Computed values

With r2SCAN+rVV10, we obtain for a single Co adatom on Ag(111) under 3% of biaxial tension a shortest adatom–Ag bond length at the saddle point of the hop with the lowest activation energy of 2.50 angstrom, an adatom height at the transition state of the easiest hop, relative to the clean surface's outermost atom of 1.78 angstrom, a QTAIM (Bader) charge at the saddle point of the lowest-barrier hop of 0.19 e and an abs(μ_spin) on the adatom (Hirshfeld, easiest-hop saddle) of 2.17 μB.